PBEsol predicts that CaLa$_{2}$SnO$_{6}$ in R3 (at the lattice parameters of PbLa$_{2}$SnO$_{6}$) (remark: without LO-TO splitting) has a top zone-centre optical mode of 521 cm^-1.

PBEsol gives Na$_{2}$ThAs$_{2}$ in P$\bar{3}$m1 a mean atomic volume of 25.9 Å³/atom.

rVV10 gives SrPbHg2O2S2 in P3m1 a harmonic average of the effective mass of holes over crystal directions of 0.601 m_0, a G$_{H}$ of 15.37 GPa, an isotropic Young's modulus in the Voigt–Reuss–Hill (VRH) scheme of 42.50 GPa, a single-crystal elastic constant C11 of 90.15 GPa and a single-crystal elastic constant C12 of 49.49 GPa.

PET-OMat-S (machine-learned potential) predicts that SnSi8C in R3m has a single-crystal elastic constant C44 of 37.47 GPa, a Poisson's ratio (Voigt–Reuss–Hill average) of 0.281, an empirically predicted hardness H$_{V}$ of 6.256 GPa, a polycrystalline longitudinal elastic wave velocity v$_{l}$ of 6.721 km/s, an aggregate shear-wave velocity V$_{S}$ of 3.710 km/s and a Debye temperature (elastic) of 456.5 K.

HSE06 gives Ta$_{2}$MoPd in P4/mmm a softest optical mode frequency at q = 0 (negative if unstable) of 104.3 cm^-1.

MACE-MPA-0 (machine-learned potential) predicts that Ba$_{2}$Sr$_{2}$Bi$_{2}$O in I4/mmm has a B$_{0}$ of 35 GPa.

r²SCAN predicts that Hg$_{2}$Zn$_{2}$Se$_{3}$Te in C2 has an aggregate shear-wave velocity V$_{S}$ of 1.718 km/s and a Debye temperature (elastic) of 190.6 K.

PBEsol gives KBr$_{2}$ in C2/m ((100) plane strained biaxially by +1.5%) (remark: without LO-TO splitting) a top zone-centre optical mode of 211 cm^-1.

PET-MAD-S 1.6 (machine-learned potential) gives NaAlS$_{2}$ in P$\bar{3}$m1 a mean atomic volume of 18.0 Å³/atom.

HSE06 predicts that Pt$_{2}$Cu$_{3}$ in R$\bar{3}$m has a mean atomic volume of 13.4 Å³/atom.

r²SCAN gives YHfN in P$\bar{6}$m2 (remark: without LO-TO splitting) a top zone-centre optical mode of 551 cm^-1.

GLLB-SC predicts that CaS2 in I4/mcm has a harmonic average of the effective mass of holes over crystal directions of 0.532 m_0.

rev-vdW-DF2 gives K2CuIrH6 in P-3m1 a softest optical mode frequency at q = 0 (negative if unstable) of -138.5 cm^-1.

HSEsol gives LaIrZn in P-6m2 (+1.6% uniaxial strain along [1-100]) a density of states N(E) averaged over approximately E$_{F}$ ± 0.2 eV of 0.406 states/eV per atom, a mean magnitude of the group velocity on the Fermi surface of 4.870 10⁵ m/s, a strain-induced change in total energy of -0.490 meV per atom and a stress along the uniaxial loading direction (positive for tension) of -0.753 GPa.

r²SCAN gives Mg8Ir2MnCu in P422 (remark: not the ground state) a density of states N(E) averaged over approximately E$_{F}$ ± 0.4 eV of 0.434 states/eV per atom, a spin polarization P close to the Fermi level of -26.77 %, a highest Γ-point phonon frequency of the simulation cell of 302.4 cm^-1, a largest local spin magnetic moment μ$_{spin}$ of 4.157 Bohr magnetons and a Mg$_{4}$IrCu–Mg$_{4}$IrMn mixing energy (I422 endmembers as reference) of -4.749 meV per atom.

HSE06 gives cesium hexafluoroosmate(V) in R$\bar{3}$ (+1.5% [1$\bar{1}$00] uniaxial strain) a magnetic moment of 0.38 μ_B/atom.

PET-MAD-S 1.6 (machine-learned potential) predicts that HgZrF$_{6}$ in R$\bar{3}$ (remark: doubtful: it relaxed to a cell whose proportions differ from the given one's by over 8%; without LO-TO splitting) has a top zone-centre optical mode of 596 cm^-1.

DSH predicts that CaZn3Se3Te in R3m has a computed direct band gap of 2.340 eV.

MACE-MPA-0 (machine-learned potential) predicts that MgCd$_{2}$ZnSe$_{4}$ in R3m has a B$_{0}$ of 44 GPa.

PBEsol predicts that TaNbCN in P6$_{3}$mc has a B$_{0}$ of 318 GPa.

PBEsol predicts that TaNi2Si2 in I4/mmm (remark: without LO-TO splitting) has a top zone-centre optical mode of 564 cm^-1.

PBEsol gives FeRu3Ga12 in Amm2 (+3.6% biaxial strain in the (001) plane, other dimensions held) a computed energy gap of 0.38 eV.

LDA gives BiIn3Te6 in R3m (remark: doubtful: it includes the strain energy of another functional's geometry) an E$_{form}$ of -0.24 eV atom⁻¹.

PBEsol gives PbGe7 in P3m1 a density of states N(E) averaged over approximately E$_{F}$ ± 0.2 eV of 0.161 states/eV per atom, a G$_{H}$ of 29.95 GPa, an isotropic Young's modulus in the Voigt–Reuss–Hill (VRH) scheme of 76.68 GPa, a single-crystal elastic constant C11 of 97.47 GPa, a single-crystal elastic constant C12 of 36.71 GPa and a single-crystal elastic constant C13 of 35.82 GPa.